Calculated properties

Crystal & System & Theory & Remark & Result \\
\hline
aqueous complexation of [Zr(OH)₂(H₂O)₆]²⁺ by NH₂OH yielding [Zr(NH₂O)(OH)(H₂O)₅]²⁺ + 2 H₂O & ligand, in any protonation state: hydroxylamine & PBE0-D3(BJ)/SMD//B3LYP-D4 with no outer waters & not checked against measurements, and ωB97M-V/SMD's mean absolute error on binding constants is 8.1 log units & log10 equilibrium constant (25 °C) 9.3 \\
aqueous equilibrium [B(OH)4]⁻ + C3H4O4 ⇌ [B(C3H2O4)(OH)2]⁻ + 2 H2O & ligand, in any protonation state: malonate & PBE0-D3(BJ)/SMD//B3LYP-D4 with 12 explicit outer waters & not checked against measurements, and ωB97M-V/SMD's mean absolute error on binding constants is 1.8 log units & log10 equilibrium constant (25 °C) 7.2 \\
reaction [WF₆(OH)]⁻ + HF ⇌ [WF₇]⁻ + H₂O in aqueous solution & - & LC-ωPBE-D3(BJ)/SMD//B3LYP-D4 with no outer waters & not checked against measurements, and ωB97M-V/SMD's mean absolute error on binding constants is 8.1 log units & log10 equilibrium constant (25 °C) 2.7 \\
aqueous complexation of [Hf(OH)₂(H₂O)₆]²⁺ by HF yielding [HfF(OH)(H₂O)₅]²⁺ + 2 H₂O & - & PBE0-D3(BJ)/SMD//B3LYP-D4 with no outer waters & not checked against measurements, and ωB97M-V/SMD's mean absolute error on binding constants is 8.1 log units & log10 equilibrium constant (25 °C) 13.1 \\
the aqueous equilibrium [Ti(OH)4(H2O)2] + Br⁻ + H⁺ ⇌ [TiBr(OH)3(H2O)2] + H2O & - & ωB97M-V/SMD//B3LYP-D4 with 12 explicit outer waters plus a DLPNO-CCSD(T) correction found without them & not checked against measurements, and ωB97M-V/SMD's mean absolute error on binding constants is 1.8 log units & log10 equilibrium constant (25 °C) 0.0 \\
the aqueous equilibrium [Zr(OH)2(H2O)6]²⁺ + C5H8O2 ⇌ [Zr(C5H7O2)(OH)(H2O)4]²⁺ + 3 H2O & ligand, in any protonation state: acetylacetonate & PBE0-D3(BJ)/SMD//B3LYP-D4 with no outer waters & not checked against measurements, and ωB97M-V/SMD's mean absolute error on binding constants is 8.1 log units & log10 equilibrium constant (25 °C) 11.6 \\
reaction [Ge(HO₂)(OH)₄]⁻ + H₂O₂ ⇌ [Ge(HO₂)₂(OH)₃]⁻ + H₂O in aqueous solution & ligand, in any protonation state: peroxide & LC-ωPBE-D3(BJ)/SMD//B3LYP-D4 with no outer waters & not checked against measurements, and ωB97M-V/SMD's mean absolute error on binding constants is 8.1 log units & log10 equilibrium constant (25 °C) -0.2 \\
reaction [Si(OH)₄] + C₂H₄O₃ ⇌ [Si(C₂H₂O₃)(OH)₂(H₂O)] + H₂O in aqueous solution & ligand, in any protonation state: glycolate & PBE0-D3(BJ)/SMD//B3LYP-D4 with 12 explicit outer waters & not checked against measurements, and ωB97M-V/SMD's mean absolute error on binding constants is 1.8 log units & log10 equilibrium constant (25 °C) -0.6 \\
aqueous equilibrium [Ta(O2)(OH)4(H2O)]⁻ + H2O2 ⇌ [Ta(O2)2(OH)2(H2O)]⁻ + 2 H2O & ligand, in any protonation state: peroxide & ωB97M-V/SMD//B3LYP-D4 with 12 explicit outer waters plus a DLPNO-CCSD(T) correction found without them & not checked against measurements, and ωB97M-V/SMD's mean absolute error on binding constants is 1.8 log units & log10 equilibrium constant (25 °C) 8.3 \\
the aqueous equilibrium [WO2(OH)2(H2O)2] + C2H6O2 ⇌ [WO2(C2H5O2)(OH)(H2O)] + 2 H2O & ligand, in any protonation state: ethylene glycol & r²SCAN-D4/SMD//B3LYP-D4 with 12 explicit outer waters & not checked against measurements, and ωB97M-V/SMD's mean absolute error on binding constants is 1.8 log units & log10 equilibrium constant (25 °C) 5.5 \\
[WO₄]²⁻(aq) + C₆H₆O₂(aq) ⇌ [WO₃(C₆H₄O₂)(H₂O)]²⁻(aq) & ligand, in any protonation state: catecholate & PBE0-D3(BJ)/SMD//B3LYP-D4 with no outer waters & not checked against measurements, and ωB97M-V/SMD's mean absolute error on binding constants is 8.1 log units & log10 equilibrium constant (25 °C) 1.3 \\
aqueous equilibrium [WO3(OH)]⁻ + H3PO4 + H2O ⇌ [WO2(HPO4)(OH)(H2O)2]⁻ & ligand, in any protonation state: phosphate & LC-ωPBE-D3(BJ)/SMD//B3LYP-D4 with no outer waters & not checked against measurements, and ωB97M-V/SMD's mean absolute error on binding constants is 8.1 log units & log10 equilibrium constant (25 °C) 4.2 \\
aqueous equilibrium [WO3(OH)]⁻ + Cl⁻ + H2O + H⁺ ⇌ [WO2Cl(OH)2(H2O)]⁻ & - & DLPNO-CCSD(T)/CBS//B3LYP-D4 plus ωB97M-V/SMD solvation with no outer waters and a literature proton hydration energy & not checked against measurements, and ωB97M-V/SMD's mean absolute error on binding constants is 8.1 log units & log10 equilibrium constant (25 °C) 5.7 \\
reaction [Si(OH)₄] + HF ⇌ [SiF(OH)₃] + H₂O in aqueous solution & - & r²SCAN-D4/SMD//B3LYP-D4 with 12 explicit outer waters & not checked against measurements, and ωB97M-V/SMD's mean absolute error on binding constants is 1.8 log units & log10 equilibrium constant (25 °C) 1.5 \\
the aqueous equilibrium [Ti(OH)4(H2O)2] + HSO4⁻ + H⁺ ⇌ [TiO(SO4)(H2O)4] + H2O & ligand, in any protonation state: sulfate & PBE0-D3(BJ)/SMD//B3LYP-D4 with no outer waters and a literature proton hydration energy & not checked against measurements, and ωB97M-V/SMD's mean absolute error on binding constants is 8.1 log units & log10 equilibrium constant (25 °C) 8.8 \\
reaction [VO₂(OH)₂]⁻ + H₂O₂ ⇌ [VO(O₂)(OH)₂]⁻ + H₂O in aqueous solution & ligand, in any protonation state: peroxide & r²SCAN-D4/SMD//B3LYP-D4 with 12 explicit outer waters & not checked against measurements, and ωB97M-V/SMD's mean absolute error on binding constants is 1.8 log units & log10 equilibrium constant (25 °C) 5.2 \\
reaction [Ta(H₃SiO₄)(OH)₄(H₂O)] + H₄SiO₄ ⇌ [Ta(H₃SiO₄)₂(OH)₃(H₂O)] + H₂O in aqueous solution & ligand, in any protonation state: silicate & PBE0-D3(BJ)/SMD//B3LYP-D4 with 12 explicit outer waters & not checked against measurements, and ωB97M-V/SMD's mean absolute error on binding constants is 1.8 log units & log10 equilibrium constant (25 °C) -0.9 \\
the aqueous equilibrium [VO2(H2O)4]⁺ + C4H6O6 ⇌ [VO2(C4H6O6)(H2O)3]⁺ + H2O & ligand, in any protonation state: L-tartrate & ωB97M-V/C-PCM//B3LYP-D4 with no outer waters & not checked against measurements, and ωB97M-V/SMD's mean absolute error on binding constants is 8.1 log units & log10 equilibrium constant (25 °C) -5.2 \\
reaction [SnF₂(OH)₂(H₂O)₂] + HF ⇌ [SnF₃(OH)(H₂O)₂] + H₂O in aqueous solution & - & LC-ωPBE-D3(BJ)/SMD//B3LYP-D4 with no outer waters & not checked against measurements, and ωB97M-V/SMD's mean absolute error on binding constants is 8.1 log units & log10 equilibrium constant (25 °C) 6.5 \\
reaction [Ti(OH)₄(H₂O)₂] + CH₄N₂O ⇌ [TiO(CH₄N₂O)(OH)₂(H₂O)₂] + H₂O in aqueous solution & ligand, in any protonation state: urea & ωB97M-V/SMD//B3LYP-D4 with 12 explicit outer waters & not checked against measurements, and ωB97M-V/SMD's mean absolute error on binding constants is 1.8 log units & log10 equilibrium constant (25 °C) 3.5; standard Gibbs energy of reaction (ΔrG°) at 25 °C -20.2 kJ/mol \\
reaction [Sn(OH)₄(H₂O)₂] + H₂O₂ ⇌ [Sn(HO₂)(OH)₃(H₂O)₂] + H₂O in aqueous solution & ligand, in any protonation state: peroxide & LC-ωPBE-D3(BJ)/SMD//B3LYP-D4 with no outer waters & not checked against measurements, and ωB97M-V/SMD's mean absolute error on binding constants is 8.1 log units & log10 equilibrium constant (25 °C) -1.5 \\
reaction [Ge(C₂H₃O₂)(OH)₃(H₂O)] + C₂H₄O₂ ⇌ [Ge(C₂H₃O₂)(C₂H₄O₂)(OH)₃] + H₂O in aqueous solution & ligand, in any protonation state: acetate & ωB97M-V/SMD//B3LYP-D4 with 12 explicit outer waters & not checked against measurements, and ωB97M-V/SMD's mean absolute error on binding constants is 1.8 log units & log10 equilibrium constant (25 °C) -1.3; standard Gibbs energy of reaction (ΔrG°) at 25 °C 7.4 kJ/mol \\
the aqueous equilibrium [SiO(OH)3]⁻ + HF ⇌ [SiF(OH)4]⁻ & - & r²SCAN-D4/SMD//B3LYP-D4 with no outer waters & not checked against measurements, and ωB97M-V/SMD's mean absolute error on binding constants is 8.1 log units & log10 equilibrium constant (25 °C) 10.1 \\
reaction [TaO(OH)₃(H₂O)₂] + C₃H₇NO₂ ⇌ [Ta(C₃H₇NO₂)(OH)₅] + H₂O in aqueous solution & ligand, in any protonation state: β-alaninate & ωB97M-V/C-PCM//B3LYP-D4 with no outer waters & not checked against measurements, and ωB97M-V/SMD's mean absolute error on binding constants is 8.1 log units & log10 equilibrium constant (25 °C) 9.1 \\
reaction [SbF₂(OH)₄]⁻ + HF ⇌ [SbF₃(OH)₃]⁻ + H₂O in aqueous solution & - & PBE0-D3(BJ)/SMD//B3LYP-D4 with 12 explicit outer waters & not checked against measurements, and ωB97M-V/SMD's mean absolute error on binding constants is 1.8 log units & log10 equilibrium constant (25 °C) 3.1 \\
exchange equilibrium [Ge(OH)₆]^2- + H₂O₂ <=> [Ge(HO₂)(OH)₅]^2- + H₂O in aqueous medium & ligand, in any protonation state: peroxide & LC-ωPBE-D3(BJ)/SMD//B3LYP-D4 with no outer waters & not checked against measurements, and ωB97M-V/SMD's mean absolute error on binding constants is 8.1 log units & log10 equilibrium constant (25 °C) 3.6 \\
aqueous equilibrium [VO(OH)3] + H2O2 + H2O ⇌ [VO(O2)(OH)(H2O)3] & ligand, in any protonation state: peroxide & LC-ωPBE-D3(BJ)/SMD//B3LYP-D4 with no outer waters & not checked against measurements, and ωB97M-V/SMD's mean absolute error on binding constants is 8.1 log units & log10 equilibrium constant (25 °C) -6.4 \\
reaction [TaO(OH)₄(H₂O)]⁻ + H₂O₂ ⇌ [Ta(O₂)(OH)₄(H₂O)]⁻ + H₂O in aqueous solution & ligand, in any protonation state: peroxide & DLPNO-CCSD(T)/CBS//B3LYP-D4 plus ωB97M-V/SMD solvation with no outer waters & not checked against measurements, and ωB97M-V/SMD's mean absolute error on binding constants is 8.1 log units & log10 equilibrium constant (25 °C) 5.6 \\
exchange equilibrium [TiO(OH)₄]^2- + H₃PO₄ <=> [Ti(PO₄)(OH)₃(H₂O)]^2- + H₂O in aqueous medium & ligand, in any protonation state: phosphate & DLPNO-CCSD(T)/CBS//B3LYP-D4 plus ωB97M-V/SMD solvation with no outer waters & not checked against measurements, and ωB97M-V/SMD's mean absolute error on binding constants is 8.1 log units & log10 equilibrium constant (25 °C) 18.3 \\
reaction [B(OH)₄]⁻ + H₂O₂ ⇌ [B(HO₂)(OH)₃]⁻ + H₂O in aqueous solution & ligand, in any protonation state: peroxide & PBE0-D3(BJ)/SMD//B3LYP-D4 with 12 explicit outer waters & not checked against measurements, and ωB97M-V/SMD's mean absolute error on binding constants is 1.8 log units & log10 equilibrium constant (25 °C) 0.4 \\
aqueous complexation reaction [Ge(OH)₆]²⁻ + C₃H₄O₄ = [Ge(C₃H₂O₄)(OH)₄]²⁻ + 2 H₂O & ligand, in any protonation state: malonate & DLPNO-CCSD(T)/CBS//B3LYP-D4 plus ωB97M-V/SMD solvation with no outer waters & not checked against measurements, and ωB97M-V/SMD's mean absolute error on binding constants is 8.1 log units & log10 equilibrium constant (25 °C) 23.6 \\
reaction [TiCl₃(OH)(H₂O)₂] + Cl⁻ + H⁺ ⇌ [TiCl₄(H₂O)₂] + H₂O in aqueous solution & - & DLPNO-CCSD(T)/CBS//B3LYP-D4 plus ωB97M-V/SMD solvation with no outer waters and a literature proton hydration energy & not checked against measurements, and ωB97M-V/SMD's mean absolute error on binding constants is 8.1 log units & log10 equilibrium constant (25 °C) 3.7 \\